* GaAs (gallium arsenide) in F$\bar{4}$3m, under uniaxial tension along [100], all other stress components relaxed: DFT (r2SCAN) Young's modulus (at small strain) 86 GPa
* conversion of hexafluoroacetylacetonate and H$_2$O to hexafluoroacetylacetone (enol) and OH on ruthenium (0001) (all species adsorbed), Hhfac: hexafluoroacetylacetone (enol), hfac: hexafluoroacetylacetonate: r2SCAN+rVV10//rev-vdW-DF2 (remark: the same calculation in rev-vdW-DF2 missed its lab check; a lower minimum lies just before the saddle) activation barrier from the separately adsorbed reactants 0.14 eV
* gas-phase reaction GaCl(NH2)2 → GaCl(NH2) + NH2: r2SCAN-D4//PBE0-D3(BJ) (remark: not checked against measurements) bond dissociation enthalpy at 298 K 346.4 kJ/mol
* 5-layer stack of BN in Ab Bc Ab Bc Ab stacking, stacking listed bottom to top, anions in uppercase: HSE06 on r2SCAN+rVV10 geometries (remark: not checked against measurements) conduction band minimum relative to the vacuum above (at M) -0.963 eV, share of the conduction band minimum on layer 1 from the bottom 4 %, share of the conduction band minimum on layer 2 from the bottom 30 %, share of the conduction band minimum on layer 3 from the bottom 30 %, share of the conduction band minimum on layer 4 from the bottom 30 %, share of the conduction band minimum on layer 5 from the bottom 4 %
* gas-phase dissociative electron attachment e⁻ + Al(OMe) → Al⁻ + OCH3: B2GP-PLYP-D3(BJ)//ωB97X-D3(BJ) (remark: not checked against measurements) thermochemical threshold energy at 0 K 4.75 eV
* bare W(110), reaction HfCl4 → HfCl3* + Cl* at a full inhibitor layer of butyltrihydroxysilane (bound by Si(nBu)(OH)3 → SiC4H11O3* + ½ H2; 5.4 per nm²), 1.48 nm² cell, gas at 10 Pa: transition-state theory on r2SCAN+rVV10 (remark: not checked against measurements; from a constrained structure, not a true saddle; the inhibitors move aside, over an unknown barrier; the top may be a constrained point on the way into the layer; with estimated vibrations) log10 of the prefactor of the reaction from the adsorbed state in s⁻¹ (250 °C) 11.3, log10 of the rate constant of the reaction from the adsorbed state in s⁻¹ (250 °C) -20.9
* aqueous reaction of OH⁻ and N(CH$_3$)$_4$⁺ with SiF$_3$-NHSiH$_3$ (a model cluster for Si3N4) that breaks the Si–N bond, associative mechanism, 3 additional explicit waters, preformed etchant complex at 1 mol/L: PBE0-D3(BJ)/SMD//B3LYP-D4 (remark: this method missed its lab check; in ωB97M-V/SMD it lies below a neighboring minimum, so is no barrier from that side) Gibbs energy of the third transition state relative to the separated reactants (H transfer, 25 °C) -31.1 kJ/mol, Gibbs energy of the fourth transition state relative to the separated reactants (Si-N breaks, 25 °C) -34.7 kJ/mol
* Cu in Fm$\bar{3}$m, (111) cleavage through a layer of substitutional La on Cu sites, La coverage 4.52 atoms nm⁻² or 1 per 4 primitive 1×1 cells, no net cell charge, cleavage through a 2.06 Å interlayer gap: DFT (r2SCAN) (remark: the guests by themselves already part the crystal) traction (at a rigid opening of 2.2 Å) 3.53 GPa
* α-AlF$_3$ in R$\bar{3}$c, Mo dopant on an Al site: hybrid DFT (HSE06) lowest stable charge -1 e
* an isolated pair of neutral H and Lu atoms, lowest electronic state found, spin-unrestricted: scalar-relativistic r2SCAN expectation value of S² (0.3 Å apart) 2.06, expectation value of S² (0.35 Å apart) 2.04, expectation value of S² (0.4 Å apart) 2.02, expectation value of S² (0.45 Å apart) 2.01, expectation value of S² (0.5 Å apart) 2.02, expectation value of S² (0.6 Å apart) 0.00
* amorphous-phase HfSiO$_4$, reaction Hf-O + HCl → Hf-Cl + H-O of one molecule with one Hf-O bond, for one 2.11 Å bond chosen as representative, with 6 O around the Hf under attack and 1 Si plus 2 Hf around the leaving O, at 92° and 135° to the bond: r2SCAN+rVV10 (remark: this method missed its lab check on reaction energies; a learned potential made the glass; other bonds change too; the search is unsure in glasses with a metal; the attacked bond doesn't fully break) reaction energy (from the free gas and the empty glass, negative if favourable) 0.75 eV
* wet-etch step in which aqueous OH⁻ breaks the W-O bond of the WO$_3$ cluster model WO$_2$(OH)-OWO$_2$OH, 1 further explicit water, etchant at 1 mol/L, hydrolysis: ωB97M-V/C-PCM//B3LYP-D4 (remark: this method missed its lab check; the metal has fewer neighbors than in many solids, so may react far more easily than its film; the metal may hold too few waters; with so few waters the separated reactants lie too high, so the etchant seems too reactive; ωB97M-V's barriers on metals are below measured ones; forms with a further bridge, which can be much lower, were left out) Gibbs energy barrier at 25 °C (largest rise from the reactants or any minimum reached first) 0.0 kJ/mol, log10 of the Eyring rate per bond in s⁻¹ (25 °C, 1 mol/L of etchant) 12.8